Calculated properties

Task: estimate the PET-OMat-S (machine-learned potential) result for substitutional Sb in bcc Nb (sublattice concentration 1/54).
Answer: substitution energy -0.8 eV

Task: estimate the DFT (r2SCAN) result for a S substitutional on O (site 2 of 3) in ZnTa$_{2}$O$_{6}$ (zinc tantalum oxide) [Imm2] (sublattice concentration 1/24).
Answer: length of lattice vector a 5.617 Å, b 7.599 Å, c-axis lattice parameter 5.133 Å, average distance from the dopant site to its 2 nearest neighbors 2.366 Å and lattice volume change on a per-atom basis 1.029 %

Task: estimate the DFT-PBEsol result for Fr$_{2}$RbNbTe$_{4}$ (francium rubidium niobium telluride) [I$\bar{4}$2m].
Answer: average volume per atom 46 A^3/atom

Q: What does BEEF-vdW give for the (11-20) surface of Cd3Hg2SeTe4 [R3m] (9.1 Å film) (remark: doubtful: it includes the strain energy of another functional's geometry)?
A: The surface energy per unit area is 0.2 J/m2.

Task: estimate the hybrid DFT (HSE06) result for a neutral Nb-on-Pt antisite in intermetallic Nb$_{4}$Pt [Fmmm] (35-site supercell, μ_Nb at the Nb-rich limit) (remark: doubtful: it includes the strain energy of another functional's geometry).
Answer: defect formation energy -0.3 eV

Task: estimate the hybrid DFT (HSE06) result for a neutral Mn monovacancy (next to 1 Cr and 6 Te) in Mn$_{2}$TiCrTe$_{6}$ (manganese titanium chromium telluride) [R3] (calculated in a cell of 30 atoms).
Answer: net spin magnetization integrated over the cell 10.83 μB and largest atomic spin magnetic moment 4.523 μB

Q: What does DFT (r2SCAN) give for a neutral Se self-interstitial in HgSSe$_{3}$Zn$_{3}$ [P1] (32-atom supercell, elemental reference states)?
A: The defect formation energy is 2.0 eV.

Task: estimate the BEEF-vdW result for NaNiO2 [Pmmn].
Answer: electronic density of states near the Fermi level (within about 0.2 eV) 0.265 states/eV per atom

Task: estimate the DFT-PBEsol result for Cs$_{4}$CrS$_{4}$ (cesium chromium sulfide) [I$\bar{4}$2m].
Answer: calculated E$_{g}$ 0.6 eV

Q: What does DFT-PBEsol give for intermetallic Hf$_{2}$MoRu [P4/mmm]?
A: The average volume per atom is 17 A^3/atom.

Task: estimate the PBEsol0 result for As$_{3}$Be$_{2}$NSi$_{2}$ [C2].
Answer: optical transition energy (median) 6.064 eV

Task: estimate the HSE12s result for the (110) surface plane of BMg$_{3}$N$_{3}$ [P4/mmm] (d$_{slab}$ = 10.9 Å).
Answer: ionization energy 4.3 eV

Task: estimate the DD-RSH-CAM result for a Ti substitutional on Al (site 3 of 4) in Al$_{4}$As$_{3}$P [Pmn2$_{1}$] (sublattice concentration 1/16) (remark: doubtful: the run may have ended in a false, metastable or unconverged electronic or spin state).
Answer: calculated widest band gap in the vicinity of the Fermi level 0.536 eV and calculated HOMO-LUMO gap 0.000 eV

Task: estimate the PET-MAD-S 1.6 (machine-learned potential) result for intermetallic Hf$_{4}$Zn [Fmmm].
Answer: average volume per atom 21 A^3/atom

Task: estimate the DFT-PBEsol result for Fe6B2Si [Immm].
Answer: electronic density of states near the Fermi level (within about 0.4 eV) 1.014 states/eV per atom, spin polarization ratio near the Fermi energy -12.85 % and largest atomic spin magnetic moment 1.652 μB

Q: What does BEEF-vdW give for intermetallic Mg$_{2}$Rh [P$\bar{6}$2m]?
A: The electronic density of states near the Fermi level (within about 0.4 eV) is 0.344 states/eV per atom.

Task: estimate the DFT (r2SCAN) result for Ba$_{2}$AgAu$_{4}$Sb$_{3}$ (barium silver gold antimonide) [P$\bar{4}$m2].
Answer: length of lattice vector a 4.828 Å, c-axis lattice parameter 11.15 Å, D$_{calc}$ 9.814 g cm⁻³, avg. NN distance r$_{NN}$ 2.938 Å and average distance from Ag to its 4 nearest neighbors 2.789 Å

Q: What does DFT (LDA) give for the (100) surface of Ag4Al3 [Immm] (7.6 Å film)?
A: The calculated E$_{g}$ is 0.0 eV.

Q: What does SevenNet-l3i5 (machine-learned potential) give for the (001) surface plane of BBi$_{2}$Sc$_{4}$ [I4/mmm] (d$_{slab}$ = 22.4 Å)?
A: The surface energy per unit area is 0.5 J/m2.

Q: What does DFT-PBEsol give for a Sb substitutional on Zr in pyrochlore-type La$_{2}$O$_{7}$Zr$_{2}$ (sublattice concentration 1/8)?
A: The calculated widest band gap in the vicinity of the Fermi level is 2.659 eV and the calculated HOMO-LUMO gap is 0.105 eV.

Q: What does DFT (r2SCAN) give for intermetallic Ta$_{2}$Ru$_{3}$Rh$_{3}$ [Pm]?
A: The electronic density of states near the Fermi level (within about 0.4 eV) is 0.866 states/eV per atom and the mixing enthalpy with respect to P63/mmc TaRh$_{3}$ and P63/mmc TaRu$_{3}$ is -6.367 meV per atom.

Q: What does DFT (LDA) give for intermetallic Sc$_{3}$Zr [P4/mmm]?
A: The electronic density of states near the Fermi level (within about 0.2 eV) is 1.631 states/eV per atom and the avg. Fermi velocity v$_{F}$ is 2.169 10⁵ m/s.

Task: estimate the DFT-PBEsol result for the (010) surface plane of MnFeS$_{3}$ (manganese iron sulfide) [P2$_{1}$/m] (d$_{slab}$ = 9.7 Å) (remark: doubtful).
Answer: surface energy per unit area 0.7 J/m2

Task: estimate the DFT-PBEsol result for a thin film exposing the (11$\bar{2}$0) face of intermetallic YbHg$_{2}$ (ca. 10 Å thick, outermost mercury exchanged for silver).
Answer: WF 3.7 eV

Q: What does DFT-PBEsol give for the (001) surface plane of TaV$_{2}$Si$_{6}$ (tantalum vanadium silicide) [C222] (d$_{slab}$ = 19.2 Å)?
A: The WF is 4.4 eV.

Q: What does PET-MAD-S 1.6 (machine-learned potential) give for a Cd substitutional on Ga in intermetallic Hf$_{4}$ZnGa [P4/mcc] (sublattice concentration 1/4)?
A: The substitution energy is 1.9 eV.

Task: estimate the MACE-MPA-0 (machine-learned potential) result for a Co substitutional on Pt in intermetallic Mg$_{5}$Rh$_{2}$Pt [Pbam] (sublattice concentration 1/4).
Answer: substitution energy 2.5 eV

Task: estimate the DFT (r2SCAN) result for the (10$\bar{1}$0) surface plane of Ca$_{6}$Pd$_{2}$Ge (calcium palladium germanide) [P$\bar{6}$2m] (d$_{slab}$ = 13.4 Å).
Answer: avg. NN distance r$_{NN}$ 2.935 Å, vertical distance between the film's topmost and bottommost nuclei 12.36 Å and shortest nearest-neighbor distance 2.704 Å

Task: estimate the BEEF-vdW result for the (10$\bar{1}$0) surface plane of Ge$_{2}$Ni$_{3}$SiTi$_{3}$ [P$\bar{6}$2m] (d$_{slab}$ = 5.3 Å).
Answer: calculated E$_{g}$ 0.0 eV

Task: estimate the DFT (r2SCAN) result for the (001) surface plane of intermetallic ScPtAl [Pnma] (d$_{slab}$ = 11.3 Å).
Answer: electronic density of states near the Fermi level (within about 0.2 eV) 0.584 states/eV per atom

Task: estimate the hybrid DFT (HSE06) result for Se substituting for Cl in Rb2PdF2Cl2 [Cmmm] (1 in 8).
Answer: length of lattice vector a 8.401 Å, b 10.88 Å, c-axis lattice parameter 3.993 Å, mean separation between the doped site and its nearest neighbour (NN) 2.345 Å and lattice volume change on a per-atom basis 0.516 %

Q: What does DFT (r2SCAN) give for a Zn substitutional on Si (site 4 of 4) in NbW$_{3}$Si$_{8}$ (niobium tungsten silicide) [P4/mmm] (sublattice concentration 1/32)?
A: The electronic density of states near the Fermi level (within about 0.4 eV) is 0.206 states/eV per atom.